First-principles data

crystal	space group	case	theory	remark	result
ordered Ta0.5Nb0.5	P2_1/m, monoclinic	-	HSE06	-	density of states within about 0.2 eV of the Fermi level 1.044 states/eV per atom; mean Fermi velocity 4.607 10⁵ m/s
ordered Sr0.5Ca0.5N2	C2, monoclinic	+2% strain along the [010] axis, no transverse cell relaxation	TASK	-	density of states within about 0.2 eV of the Fermi level 0.446 states/eV per atom
HfRh2Co	P4/mmm, tetragonal	-	TASK	-	density of states within about 0.2 eV of the Fermi level 0.529 states/eV per atom; mean Fermi velocity 4.685 10⁵ m/s; spin polarisation near the Fermi level -54.66 %; largest spin moment on one atom 2.175 μB
CoIn2	P4/mmm, tetragonal	-	PBEsol	-	density of states within about 0.2 eV of the Fermi level 0.672 states/eV per atom; mean Fermi velocity 4.853 10⁵ m/s; shear modulus (Hill average) 52.87 GPa; Young's modulus (Hill average) 135.5 GPa; elastic constant C11 184.9 GPa; elastic constant C12 41.91 GPa
ZrMo3C4	I4/mmm, tetragonal	-	PBEsol	-	density of states within about 0.2 eV of the Fermi level 0.544 states/eV per atom; shear modulus (Hill average) 152.5 GPa; Young's modulus (Hill average) 395.3 GPa; elastic constant C11 658.4 GPa; elastic constant C12 155.3 GPa; elastic constant C13 147.8 GPa
Rh7Pt	Fm-3m	-	MS2	-	density of states within about 0.2 eV of the Fermi level 1.285 states/eV per atom
BaPdSi2	R-3m, rhombohedral	-	r2SCAN	-	density of states within about 0.2 eV of the Fermi level 0.337 states/eV per atom; mean Fermi velocity 5.735 10⁵ m/s; Drude plasma energy (mean over directions) 4.059 eV; Drude plasma energy (in the basal plane) 4.602 eV; Drude plasma energy (along c) 2.661 eV; resistivity times mean free path, ρλ (mean over directions) 20.75 10⁻¹⁶ Ω m²
Sc2RuPt	P4/mmm	+3% biaxial strain in the (100) plane, other dimensions held	LDA	doubtful	density of states within about 0.2 eV of the Fermi level 0.253 states/eV per atom; mean Fermi velocity 5.060 10⁵ m/s
Ru3Zn	P-6m2, hexagonal	-	r2SCAN	-	density of states within about 0.2 eV of the Fermi level 0.560 states/eV per atom; mean Fermi velocity 5.211 10⁵ m/s
YScCTe	P-3m1, trigonal	at the lattice parameters of YScCSe	HSE06	-	density of states within about 0.2 eV of the Fermi level 0.097 states/eV per atom
Pt2Si	I4/mmm	+3.6% shear strain between [110] and [001]	optB88-vdW	-	density of states within about 0.2 eV of the Fermi level 0.246 states/eV per atom; mean Fermi velocity 10.84 10⁵ m/s; energy relative to the unstrained cell 2.947 meV/atom; shear stress 1.625 GPa
CaTiZnGa	F-43m, cubic	-	r2SCAN+SOC	-	density of states within about 0.2 eV of the Fermi level 0.633 states/eV per atom; largest spin moment on one atom 1.020 μB; largest orbital moment on one atom, in size 0.019 μB
TaNi	P4/mmm, tetragonal	at the lattice parameters of TaPt	r2SCAN	-	density of states within about 0.2 eV of the Fermi level 0.874 states/eV per atom; mean Fermi velocity 4.352 10⁵ m/s; spin polarisation near the Fermi level -1.07 %; largest spin moment on one atom 0.316 μB
WCuAl	Fmmm, orthorhombic	-	PBEsol	-	density of states within about 0.2 eV of the Fermi level 0.444 states/eV per atom; Drude plasma energy (mean over directions) 4.000 eV; resistivity times mean free path, ρλ (mean over directions) 14.75 10⁻¹⁶ Ω m²
Au7Co	Fm-3m, cubic	-	HISS	not the ground state	density of states within about 0.2 eV of the Fermi level 0.254 states/eV per atom; spin polarisation near the Fermi level 0.45 %; largest spin moment on one atom 2.041 μB
Hf2ZrS3Te3	P3m1, trigonal	-	r2SCAN+rVV10	-	density of states within about 0.2 eV of the Fermi level 0.213 states/eV per atom; shear modulus (Hill average) 21.41 GPa; Young's modulus (Hill average) 52.33 GPa; elastic constant C11 102.8 GPa; elastic constant C12 20.13 GPa; elastic constant C13 10.20 GPa
BaInAl	I4/mmm, tetragonal	-	r2SCAN	-	density of states within about 0.2 eV of the Fermi level 0.512 states/eV per atom
Rh2Sn3Pb	Fmm2, orthorhombic	under an applied pressure of 3 GPa	LDA	-	density of states within about 0.2 eV of the Fermi level 0.422 states/eV per atom
ordered Pd4Te0.5S0.5	P-4, tetragonal	biaxially strained by -2.4% in the (001) plane	WC	-	density of states within about 0.2 eV of the Fermi level 0.474 states/eV per atom
Hf2SiO	P6_3/mmc, hexagonal	biaxially strained by +1.5% in the (0001) plane	HSE06	doubtful	density of states within about 0.2 eV of the Fermi level 0.269 states/eV per atom
InB2P2Sb	P3m1, trigonal	-	PBEsol+SOC	-	density of states within about 0.2 eV of the Fermi level 0.136 states/eV per atom
TiAuAl	Immm, orthorhombic	-	rSCAN	-	density of states within about 0.2 eV of the Fermi level 0.828 states/eV per atom; energy relative to the F-43m structure -3.61 meV/atom
HfRhCuSi2	I-4m2, tetragonal	-	revTPSS	-	density of states within about 0.2 eV of the Fermi level 0.402 states/eV per atom
NiAgSn	I4/mmm, tetragonal	-	PBEsol	-	density of states within about 0.2 eV of the Fermi level 0.643 states/eV per atom
Lu2AuZn	Pm, monoclinic	-	vdW-DF-cx	-	density of states within about 0.2 eV of the Fermi level 0.664 states/eV per atom; mean Fermi velocity 3.358 10⁵ m/s
InAl3N2Sb2	Cm, monoclinic	-	r2SCAN+SOC	-	density of states within about 0.2 eV of the Fermi level 0.216 states/eV per atom
In2BAlAs4	R3m, rhombohedral	-	rev-vdW-DF2	-	density of states within about 0.2 eV of the Fermi level 0.045 states/eV per atom
TiFeNiAl	F-43m	-	mBEEF	-	density of states within about 0.2 eV of the Fermi level 0.354 states/eV per atom; mean Fermi velocity 3.705 10⁵ m/s; spin polarisation near the Fermi level 91.11 %; largest spin moment on one atom 1.113 μB
BaAg2Al	R-3m, rhombohedral	at the lattice parameters of BaCu2Al	LDA	-	density of states within about 0.2 eV of the Fermi level 0.494 states/eV per atom; mean Fermi velocity 6.242 10⁵ m/s
Ir2PtCu2Al3	Cmm2, orthorhombic	-	HSE12s	doubtful: the k-mesh, or the interpolation on it, may be too coarse	density of states within about 0.2 eV of the Fermi level 0.277 states/eV per atom
VSn2S3Se3	R3, rhombohedral	biaxially strained by +2.4% in the (0001) plane	r2SCAN+D3(BJ)	-	density of states within about 0.2 eV of the Fermi level 0.286 states/eV per atom; energy relative to the unstrained cell 11.31 meV/atom; mean in-plane stress, positive in tension 3.177 GPa
GaSH	P-6m2	-	WC	-	density of states within about 0.2 eV of the Fermi level 0.307 states/eV per atom; mean Fermi velocity 7.123 10⁵ m/s